Computed values

Within a mean-field microkinetic model on RPBE//rev-vdW-DF2 (worse than guessing on published processes), thermal ALD of TiSi2 on Si/Ti-terminated C54-TiSi2(131) (axes a < b < c) from TiCpCl3, then SiH2I2 (doses: 10 Pa for 2 s then 100 Pa for 10 s, with 5 s purges) (remark: this model missed its lab check; the model has no sink for the precursor's carbon, so any that stays limits growth; some by-products' volatility is assumed; saturation is unsure, as dense layers rebuild the surface; no growth of TiSi2, with solid SiC favoured; that may be false, as this functional puts deposition too far uphill) is found to have a net per-cycle Si growth at 200 °C of 0.00 atoms/nm², a net per-cycle Ti growth at 200 °C of 0.00 atoms/nm², a net per-cycle Si growth at 300 °C of 0.0079 atoms/nm², a net per-cycle Ti growth at 300 °C of 0.00 atoms/nm², a net per-cycle Si growth at 400 °C of 0.19 atoms/nm² and a net per-cycle Ti growth at 400 °C of 0.095 atoms/nm².